Relaxed structures from a DFT study of Ni on Ge's site at the perfect screw dislocation in Ge (Fd-3m)

They can include metastable forms and reference structures, such as a clean host or a free molecule. Learned potentials proposed many of the starting structures, and made any amorphous part.

The defect in the dipole's cell (Ge575Ni, charge +2), relaxed in r2SCAN:
576
Lattice="21.2816 -19.7002 2.0054 20.7081 19.7002 -2.014 0 0 16.0607" pbc="T T T"
Ge 30.177 10.257 -1.013
Ge 27.842 9.486 -0.79
Ge 13.865 6.907 -0.656
Ge 13.867 9.366 -0.72
Ge 25.533 6.201 -0.584
Ge 16.185 10.206 -0.587
Ge 23.178 10.278 -0.581
Ge 25.488 13.591 -0.619
Ge 18.556 6.139 -0.492
Ge 20.872 6.978 -0.486
Ge 20.858 9.441 -0.532
Ge 16.181 12.668 -0.55
Ge 23.169 12.744 -0.525
Ge 18.497 13.506 -0.48
Ge 18.593 3.678 -0.34
Ge 18.473 15.967 -0.338
Ge 20.779 16.819 -0.322
Ge 20.713 19.277 -0.057
Ge 16.454 0.382 -0.022
Ge 23.382 0.44 -0.013
Ge 40.799 0.403 0
Ge 14.193 -0.468 0.056
Ge 5.835 0.475 0.083
Ge 30.07 0.577 0.17
Ge 21.088 -2.869 0.287
Ge 25.764 -3.641 0.44
Ge 14.117 -2.933 0.382
Ge 5.713 2.925 0.377
Ge 36.067 3.624 0.387
Ge 33.754 2.754 0.501
Ge 28.071 -2.764 0.582
Ge 8.045 3.678 0.634
Ge 11.828 -6.29 0.749
Ge 11.836 -3.87 0.672
Ge 8.043 6.158 0.74
Ge 30.435 -6.915 0.913
Ge 31.363 6.985 0.862
Ge 31.366 9.442 0.944
Ge 30.447 -9.399 0.978
Ge 10.352 9.433 1.02
Ge 9.473 -6.982 1.079
Ge 10.356 6.963 1.098
Ge 32.764 -6.15 1.239
Ge 29.014 6.299 1.191
Ge 12.69 10.202 1.24
Ge 32.75 -3.67 1.342
Ge 29.009 3.887 1.262
Ge 26.679 10.288 1.27
Ge 26.676 12.759 1.338
Ge 7.066 -2.771 1.434
Ge 12.752 2.805 1.409
Ge 15.049 6.109 1.399
Ge 24.366 6.997 1.442
Ge 17.36 9.403 1.438
Ge 24.355 9.463 1.41
Ge 15.004 13.487 1.444
Ge 26.737 2.952 1.54
Ge 22.047 6.165 1.528
Ge 17.37 6.941 1.489
Ge 19.678 10.24 1.474
Ge 19.667 12.702 1.522
Ge 21.981 13.542 1.506
Ge 4.752 -3.639 1.556
Ge 35.087 -2.93 1.59
Ge 15.072 3.647 1.553
Ge 10.757 -0.562 1.681
Ge 19.772 2.859 1.702
Ge 22.081 3.702 1.677
Ge 21.951 16.003 1.657
Ge 34.947 -0.482 1.88
Ge 17.554 -0.448 2.043
Ge 2.286 0.439 1.983
Ge 12.974 0.377 1.971
Ge 19.861 0.403 1.996
Ge 37.274 0.374 1.985
Ge 26.875 0.531 2.029
Ge 24.553 -0.364 2.077
Ge 6.975 -0.335 2.113
Ge 20.036 -16.839 2.276
Ge 22.34 -15.983 2.296
Ge 22.275 -3.675 2.329
Ge 17.602 -2.908 2.291
Ge 22.321 -13.522 2.442
Ge 15.292 -3.747 2.391
Ge 24.594 -2.822 2.404
Ge 37.246 2.824 2.351
Ge 4.541 3.744 2.389
Ge 17.655 -12.762 2.478
Ge 24.634 -12.678 2.519
Ge 17.652 -10.297 2.537
Ge 19.971 -9.453 2.496
Ge 19.969 -6.987 2.455
Ge 15.305 -6.207 2.532
Ge 22.286 -6.14 2.471
Ge 15.335 -13.606 2.567
Ge 24.634 -10.215 2.559
Ge 26.951 -6.907 2.643
Ge 10.626 -2.888 2.617
Ge 32.537 3.615 2.629
Ge 12.991 -9.489 2.735
Ge 26.951 -9.37 2.703
Ge 12.992 -7.039 2.744
Ge 29.244 -3.514 2.776
Ge 29.883 0.532 2.774
Ge 9.199 3.014 2.767
Ge 32.535 6.091 2.788
Ge 29.255 -6.041 2.864
Ge 30.177 10.266 3.009
Ge 9.104 0.604 3.05
Ge 33.97 -7.043 3.24
Ge 8.3 -6.128 3.157
Ge 30.19 2.931 3.159
Ge 11.545 6.123 3.175
Ge 8.315 -3.652 3.281
Ge 11.551 3.651 3.319
Ge 27.852 7.015 3.265
Ge 13.859 9.402 3.298
Ge 27.846 9.477 3.259
Ge 31.594 -2.868 3.374
Ge 25.536 6.18 3.448
Ge 13.87 6.936 3.364
Ge 16.185 10.215 3.428
Ge 23.174 10.269 3.432
Ge 25.483 13.577 3.384
Ge 18.547 6.131 3.52
Ge 20.865 6.97 3.524
Ge 20.854 9.433 3.48
Ge 16.175 12.676 3.463
Ge 23.167 12.734 3.487
Ge 18.491 13.515 3.536
Ge 36.269 -3.754 3.59
Ge 3.545 -2.836 3.623
Ge 16.266 2.821 3.619
Ge 25.569 3.712 3.567
Ge 38.577 -2.913 3.688
Ge 23.254 2.885 3.704
Ge 18.58 3.667 3.668
Ge 18.466 15.977 3.678
Ge 20.772 16.825 3.697
Ni 28.016 -0.406 3.841
Ge 38.519 -0.453 3.932
Ge 3.379 -0.39 3.982
Ge 21.033 -0.422 4.026
Ge 16.318 0.372 3.997
Ge 23.326 0.429 4.013
Ge 33.864 0.376 3.995
Ge 40.822 0.4 3.984
Ge 20.69 19.281 3.983
Ge 13.994 -0.484 4.105
Ge 5.637 0.463 4.063
Ge 23.519 -16.806 4.279
Ge 18.852 -16.029 4.314
Ge 18.771 -3.728 4.314
Ge 21.08 -2.88 4.298
Ge 31.599 -0.538 4.288
Ge 14.114 -2.934 4.396
Ge 5.711 2.927 4.393
Ge 36.053 3.642 4.418
Ge 18.831 -13.566 4.467
Ge 25.806 -13.497 4.529
Ge 21.147 -12.718 4.457
Ge 21.144 -10.254 4.507
Ge 16.476 -7.028 4.527
Ge 23.46 -6.943 4.506
Ge 18.792 -6.19 4.454
Ge 25.798 -3.631 4.468
Ge 14.156 -12.797 4.62
Ge 16.476 -9.492 4.559
Ge 23.463 -9.41 4.551
Ge 25.783 -6.103 4.614
Ge 11.779 -3.684 4.649
Ge 33.731 2.801 4.561
Ge 28.127 -12.68 4.704
Ge 14.161 -10.337 4.693
Ge 28.126 -10.222 4.724
Ge 28.053 -2.599 4.713
Ge 7.99 3.865 4.689
Ge 11.783 -6.164 4.75
Ge 7.999 6.285 4.771
Ge 30.45 -6.963 4.906
Ge 31.351 6.932 4.865
Ge 30.451 -9.431 4.975
Ge 10.358 9.438 5.035
Ge 31.352 9.404 4.951
Ge 9.466 -6.966 5.106
Ge 10.353 6.976 5.106
Ge 32.808 -6.285 5.233
Ge 29.039 6.11 5.211
Ge 32.814 -3.865 5.308
Ge 29.048 3.617 5.29
Ge 12.689 10.214 5.284
Ge 26.66 10.311 5.284
Ge 7.075 -2.813 5.416
Ge 15.047 6.094 5.41
Ge 24.348 9.46 5.426
Ge 26.658 12.769 5.357
Ge 26.757 2.749 5.518
Ge 12.762 2.766 5.455
Ge 22.038 6.165 5.542
Ge 17.368 6.935 5.504
Ge 24.356 6.994 5.454
Ge 17.359 9.4 5.451
Ge 19.679 10.239 5.487
Ge 19.671 12.703 5.532
Ge 15.006 13.487 5.466
Ge 21.988 13.546 5.518
Ge 4.757 -3.661 5.558
Ge 35.093 -2.939 5.597
Ge 15.08 3.625 5.571
Ge 9.07 0.556 5.694
Ge 19.759 2.857 5.711
Ge 22.068 3.703 5.681
Ge 21.961 16.01 5.667
Ge 26.887 0.209 5.762
Ge 35.125 -0.474 5.902
Ge 17.547 -0.454 6.007
Ge 6.855 -0.385 5.978
Ge 24.515 -0.422 6.034
Ge 2.282 0.437 6.05
Ge 19.836 0.399 5.976
Ge 37.398 0.374 5.987
Ge 12.855 0.331 6.133
Ge 20.04 -16.845 6.284
Ge 22.345 -15.995 6.306
Ge 22.239 -3.705 6.343
Ge 17.591 -2.912 6.296
Ge 15.282 -3.757 6.409
Ge 24.545 -2.866 6.4
Ge 37.263 2.818 6.355
Ge 4.538 3.742 6.402
Ge 22.324 -13.533 6.454
Ge 17.651 -12.76 6.497
Ge 24.638 -12.691 6.533
Ge 19.964 -9.46 6.514
Ge 19.956 -6.999 6.474
Ge 15.299 -6.219 6.538
Ge 22.269 -6.162 6.489
Ge 15.332 -13.598 6.595
Ge 17.648 -10.298 6.554
Ge 24.631 -10.231 6.573
Ge 9.2 2.881 6.635
Ge 12.975 -9.503 6.719
Ge 26.956 -9.421 6.713
Ge 12.976 -7.039 6.707
Ge 26.95 -6.957 6.655
Ge 29.26 -3.683 6.715
Ge 32.497 3.632 6.695
Ge 10.628 -3.015 6.78
Ge 32.519 6.106 6.819
Ge 29.27 -6.147 6.858
Ge 31.684 -0.625 6.948
Ge 30.172 10.243 7.014
Ge 10.725 -0.606 7.068
Ge 8.278 -6.124 7.182
Ge 31.608 -3.033 7.24
Ge 11.525 6.115 7.184
Ge 27.842 7.004 7.218
Ge 27.839 9.462 7.236
Ge 33.967 -7.029 7.301
Ge 8.275 -3.654 7.33
Ge 30.185 2.856 7.346
Ge 11.511 3.641 7.304
Ge 13.867 9.364 7.307
Ge 25.544 6.129 7.422
Ge 13.865 6.905 7.373
Ge 16.184 10.205 7.443
Ge 23.176 10.278 7.446
Ge 25.487 13.591 7.411
Ge 25.573 3.642 7.538
Ge 18.553 6.138 7.537
Ge 20.869 6.977 7.541
Ge 20.856 9.441 7.498
Ge 16.181 12.669 7.478
Ge 23.168 12.744 7.505
Ge 18.496 13.507 7.549
Ge 36.271 -3.755 7.6
Ge 3.565 -2.839 7.628
Ge 16.281 2.828 7.645
Ge 38.575 -2.911 7.711
Ge 23.242 2.869 7.699
Ge 18.589 3.676 7.686
Ge 18.473 15.968 7.69
Ge 20.778 16.821 7.708
Ge 33.822 0.317 7.874
Ge 38.51 -0.455 7.986
Ge 3.518 -0.39 8.003
Ge 20.985 -0.43 8.02
Ge 27.822 -0.435 8.013
Ge 16.452 0.38 8.002
Ge 23.288 0.415 7.979
Ge 40.796 0.403 8.019
Ge 20.71 19.28 7.966
Ge 14.19 -0.468 8.084
Ge 5.836 0.474 8.113
Ge 23.513 -16.804 8.303
Ge 18.861 -16.027 8.323
Ge 18.755 -3.727 8.328
Ge 21.062 -2.884 8.31
Ge 30.029 0.536 8.304
Ge 14.115 -2.934 8.412
Ge 5.713 2.924 8.407
Ge 36.062 3.62 8.422
Ge 18.835 -13.566 8.479
Ge 21.148 -12.724 8.468
Ge 21.141 -10.263 8.52
Ge 16.463 -7.029 8.545
Ge 23.451 -6.964 8.518
Ge 18.78 -6.191 8.47
Ge 25.757 -3.67 8.465
Ge 33.748 2.754 8.542
Ge 25.808 -13.499 8.553
Ge 14.143 -12.779 8.642
Ge 16.47 -9.492 8.576
Ge 23.457 -9.424 8.565
Ge 25.77 -6.13 8.619
Ge 28.084 -2.839 8.639
Ge 14.143 -10.31 8.708
Ge 11.834 -3.874 8.701
Ge 8.046 3.675 8.665
Ge 28.121 -12.664 8.772
Ge 28.125 -10.212 8.772
Ge 11.825 -6.296 8.778
Ge 8.043 6.154 8.773
Ge 30.462 -6.977 8.927
Ge 31.35 6.968 8.895
Ge 30.462 -9.441 8.999
Ge 31.357 9.429 8.974
Ge 9.47 -6.993 9.108
Ge 10.358 6.956 9.132
Ge 10.357 9.422 9.057
Ge 28.997 6.268 9.222
Ge 32.776 -6.173 9.266
Ge 28.989 3.847 9.293
Ge 12.694 10.192 9.272
Ge 26.68 10.282 9.293
Ge 32.775 -3.695 9.361
Ge 12.752 2.807 9.442
Ge 15.049 6.109 9.43
Ge 24.372 6.975 9.447
Ge 24.359 9.447 9.426
Ge 26.675 12.753 9.364
Ge 7.065 -2.771 9.465
Ge 17.37 6.94 9.52
Ge 17.358 9.403 9.469
Ge 19.677 10.24 9.505
Ge 15.009 13.482 9.475
Ge 21.979 13.543 9.536
Ge 4.75 -3.639 9.587
Ge 35.104 -2.938 9.616
Ge 26.713 2.895 9.589
Ge 15.074 3.646 9.586
Ge 22.048 6.159 9.552
Ge 19.665 12.703 9.553
Ge 10.76 -0.562 9.714
Ge 19.767 2.854 9.727
Ge 22.079 3.695 9.695
Ge 21.948 16.004 9.688
Ge 34.984 -0.488 9.895
Ge 26.635 0.435 9.937
Ge 24.378 -0.408 10.047
Ge 2.285 0.44 10.01
Ge 12.978 0.378 10.004
Ge 19.844 0.398 10.021
Ge 37.299 0.373 10.005
Ge 17.541 -0.451 10.073
Ge 6.974 -0.336 10.144
Ge 20.034 -16.84 10.303
Ge 22.339 -15.986 10.325
Ge 17.596 -2.911 10.322
Ge 15.286 -3.751 10.423
Ge 22.239 -3.7 10.352
Ge 24.547 -2.854 10.402
Ge 37.252 2.823 10.38
Ge 4.541 3.743 10.419
Ge 22.319 -13.525 10.471
Ge 17.651 -12.768 10.509
Ge 24.633 -12.685 10.549
Ge 19.964 -9.463 10.526
Ge 19.955 -7 10.485
Ge 22.269 -6.16 10.498
Ge 15.331 -13.61 10.599
Ge 17.646 -10.303 10.567
Ge 24.633 -10.223 10.589
Ge 15.3 -6.211 10.563
Ge 10.627 -2.89 10.648
Ge 26.949 -9.381 10.732
Ge 26.955 -6.923 10.672
Ge 32.546 3.64 10.673
Ge 12.984 -9.497 10.766
Ge 12.986 -7.045 10.775
Ge 29.314 -3.667 10.76
Ge 9.2 3.013 10.799
Ge 32.544 6.109 10.824
Ge 29.294 -6.135 10.873
Ge 30.097 0.588 10.938
Ge 30.177 10.269 11.038
Ge 9.104 0.603 11.082
Ge 8.3 -6.131 11.185
Ge 30.197 2.999 11.216
Ge 11.544 6.126 11.213
Ge 33.978 -7.055 11.271
Ge 8.315 -3.654 11.311
Ge 27.847 7.021 11.289
Ge 13.859 9.401 11.334
Ge 27.846 9.481 11.285
Ge 31.627 -2.906 11.391
Ge 11.551 3.652 11.355
Ge 13.871 6.935 11.398
Ge 25.484 13.575 11.41
Ge 25.528 6.195 11.467
Ge 20.856 9.43 11.509
Ge 16.185 10.214 11.462
Ge 23.177 10.262 11.452
Ge 16.174 12.675 11.498
Ge 23.167 12.729 11.512
Ge 36.278 -3.758 11.621
Ge 25.545 3.737 11.586
Ge 18.551 6.129 11.55
Ge 20.87 6.966 11.553
Ge 18.49 13.515 11.569
Ge 38.584 -2.914 11.719
Ge 3.542 -2.835 11.653
Ge 16.27 2.82 11.652
Ge 23.241 2.889 11.731
Ge 18.586 3.664 11.701
Ge 18.465 15.977 11.713
Ge 20.771 16.825 11.731
Ge 27.976 -0.35 11.886
Ge 38.534 -0.454 11.96
Ge 3.376 -0.389 12.012
Ge 16.327 0.373 12.037
Ge 23.285 0.435 12.035
Ge 33.972 0.373 12.026
Ge 40.832 0.401 12.013
Ge 20.689 19.281 12.018
Ge 14 -0.482 12.141
Ge 21.006 -0.421 12.062
Ge 5.635 0.463 12.094
Ge 23.519 -16.805 12.308
Ge 18.856 -16.029 12.344
Ge 18.768 -3.728 12.347
Ge 21.076 -2.879 12.328
Ge 31.762 -0.576 12.296
Ge 14.116 -2.933 12.429
Ge 5.71 2.928 12.424
Ge 36.066 3.645 12.45
Ge 18.832 -13.566 12.497
Ge 21.148 -12.721 12.488
Ge 21.142 -10.256 12.537
Ge 23.456 -6.95 12.532
Ge 18.791 -6.189 12.485
Ge 25.748 -3.638 12.475
Ge 25.806 -13.499 12.56
Ge 16.479 -9.488 12.59
Ge 23.461 -9.415 12.581
Ge 16.476 -7.025 12.558
Ge 25.776 -6.107 12.633
Ge 28.064 -2.776 12.597
Ge 33.749 2.801 12.587
Ge 14.165 -12.787 12.653
Ge 28.126 -12.682 12.736
Ge 14.164 -10.33 12.725
Ge 11.78 -3.683 12.68
Ge 7.99 3.866 12.721
Ge 28.126 -10.224 12.756
Ge 11.783 -6.162 12.781
Ge 7.998 6.286 12.803
Ge 30.463 -6.982 12.948
Ge 31.361 6.957 12.898
Ge 30.454 -9.442 13.014
Ge 31.359 9.423 12.983
Ge 9.467 -6.965 13.135
Ge 10.349 6.984 13.146
Ge 10.353 9.451 13.081
Ge 29.043 6.16 13.247
Ge 32.819 -6.298 13.265
Ge 32.828 -3.879 13.343
Ge 29.048 3.686 13.335
Ge 12.688 10.217 13.32
Ge 26.661 10.316 13.312
Ge 7.075 -2.813 13.445
Ge 15.05 6.094 13.443
Ge 26.658 12.773 13.385
Ge 12.764 2.767 13.487
Ge 17.371 6.934 13.535
Ge 24.354 7.009 13.481
Ge 17.362 9.399 13.482
Ge 24.347 9.47 13.453
Ge 19.682 10.237 13.517
Ge 15.005 13.488 13.503
Ge 21.99 13.542 13.546
Ge 4.756 -3.662 13.586
Ge 35.106 -2.94 13.629
Ge 26.718 2.926 13.595
Ge 15.083 3.625 13.604
Ge 22.041 6.168 13.575
Ge 19.672 12.701 13.563
Ge 9.069 0.556 13.725
Ge 19.766 2.858 13.747
Ge 22.073 3.705 13.719
Ge 21.962 16.007 13.698
Ge 35.185 -0.476 13.945
Ge 26.83 0.481 13.896
Ge 6.854 -0.385 14.008
Ge 24.521 -0.382 14.041
Ge 19.858 0.403 14.033
Ge 37.44 0.375 14.028
Ge 17.563 -0.451 14.054
Ge 2.281 0.438 14.083
Ge 12.856 0.333 14.166
Ge 20.045 -16.843 14.315
Ge 22.349 -15.992 14.337
Ge 17.599 -2.908 14.332
Ge 15.289 -3.752 14.443
Ge 22.258 -3.681 14.371
Ge 24.57 -2.83 14.43
Ge 37.276 2.82 14.387
Ge 4.539 3.746 14.433
Ge 22.327 -13.53 14.485
Ge 17.658 -12.754 14.527
Ge 19.971 -9.451 14.544
Ge 19.966 -6.987 14.503
Ge 22.282 -6.144 14.516
Ge 15.341 -13.593 14.626
Ge 24.641 -12.686 14.564
Ge 17.654 -10.291 14.585
Ge 24.634 -10.225 14.603
Ge 15.305 -6.213 14.57
Ge 12.982 -9.491 14.749
Ge 26.957 -9.407 14.74
Ge 12.981 -7.03 14.739
Ge 26.95 -6.94 14.68
Ge 29.262 -3.642 14.736
Ge 9.2 2.88 14.666
Ge 32.513 3.651 14.714
Ge 10.628 -3.014 14.811
Ge 32.531 6.123 14.847
Ge 29.268 -6.113 14.876
Ge 31.724 -0.609 14.916
Ge 10.725 -0.605 15.098
Ge 8.279 -6.122 15.212
Ge 11.526 6.116 15.215
Ge 33.964 -7.026 15.343
Ge 31.616 -3.012 15.257
Ge 11.511 3.642 15.335
Ge 27.844 7.036 15.258
Ge 8.276 -3.652 15.359
Ge 30.2 2.909 15.362
Ge 36.266 -3.754 15.64
Ge 25.554 3.746 15.6
Ge 38.572 -2.91 15.748
Ge 3.565 -2.841 15.658
Ge 16.285 2.829 15.677
Ge 23.255 2.893 15.746
Ge 33.841 0.321 15.888
Ge 38.516 -0.456 16.037
Ge 3.517 -0.39 16.035
Ge 27.843 -0.342 16.034
Ge 21.051 -0.41 16.08
Ge 23.514 -16.802 16.335
Ge 18.869 -16.021 16.355
Ge 18.775 -3.714 16.362
Ge 18.841 -13.56 16.51
Ge 21.154 -12.716 16.499
Ge 23.46 -6.949 16.548
Ge 18.792 -6.179 16.5
Ge 25.809 -13.493 16.585
Ge 21.148 -10.254 16.551
Ge 16.478 -9.482 16.606
Ge 23.464 -9.412 16.595
Ge 16.474 -7.02 16.575
Ge 25.776 -6.107 16.646
Ge 14.153 -12.767 16.67
Ge 14.151 -10.299 16.738
Ge 28.122 -12.655 16.802
Ge 28.123 -10.199 16.801
